Calculations on the reaction Ru(tmm)(CO)3 → C7H5O3Ru* + H* (by C-H scission; Ru(tmm)(CO)3 = tricarbonyl(trimethylenemethane)ruthenium) at a full inhibitor layer of benzenethiol (bound by PhSH → C6H5S* + ½ H2; 1.9 per nm²) on bare Ru(0001) (1.57 nm² cell) with r2SCAN+rVV10 (remark: the inhibitors move aside, over an unknown barrier) yield a reacting C-H distance at the transition state of 1.50 Å, a reacting H-Ru distance at the transition state of 1.66 Å and a reacting C-Ru distance at the transition state of 2.14 Å.
With r2SCAN+rVV10, we obtain for the reaction Hf(NMe2)4 → C8H23HfN4* + H* (by C-H scission; Hf(NMe2)4 = tetrakis(dimethylamido)hafnium) at a full inhibitor layer of FC6H4NH2 (bound by FC6H4NH2 → C6H5NF* + ½ H2; 2.7 per nm²) on bare W(110) (1.48 nm² cell) (remark: other bonds change too) a reacting C-H distance at the transition state of 1.49 Å, a reacting H-W distance at the transition state of 3.15 Å and a reacting C-W distance at the transition state of 3.57 Å.
Calculations on the reaction Ru(tmm)(CO)3 → C7H5O3Ru* + H* (by C-H scission; Ru(tmm)(CO)3 = tricarbonyl(trimethylenemethane)ruthenium) at a full inhibitor layer of aniline (bound by aniline → aniline*; 1.3 per nm²) on clean (111) surface of iridium (supercell area of 1.59 nm²) with r2SCAN+rVV10 (remark: other bonds change too) yield a reacting C-H distance at the transition state of 1.43 Å, a reacting H-Ir distance at the transition state of 1.66 Å and a reacting C-Ir distance at the transition state of 2.19 Å.